{"compound": "bare C54-phase TiSi₂(001)", "system": "surface Ti atom (bonded to 6 Si, and to N, O and C of the adsorbate; level with the adsorbate-free surface's top heavy atom) beside reacted Co(CO)3(NO) (split into C3CoO3 (on Si and Ti), N (on Si and Ti) and O (on Si and Ti)), adsorption density 0.64 nm⁻²", "method": "RPBE ΔSCF on r2SCAN+rVV10 geometries", "remark": "its lab check passed, but had no case like this; the thin slab distorts; the surface is metastable, as it has a lower form; its calibration, in a metal, may not carry over; other products may be lower", "BE(Ti 2p3/2) relative to the Fermi edge with single-line experimental calibration [eV]": 454.07}
{"compound": "anatase TiO₂(001) hydroxylated to 4.7 terminal OH groups/nm²", "system": "surface Ti atom (bonded to 5 O, and to O of the adsorbate; 1.6 Å below the adsorbate-free surface's top heavy atom) beside intact adsorbed EtOH, adsorption density 0.78 nm⁻²", "method": "r2SCAN ΔSCF on r2SCAN+rVV10 geometries", "remark": "the real surface's full reconstruction is left out; its calibration, in a metal, may not carry over; less sure for a transition metal in a compound", "Ti 2p3/2 binding energy (referenced to the vacuum level of the adsorbate-free surface, calibrated to one measured line) [eV]": 463.55}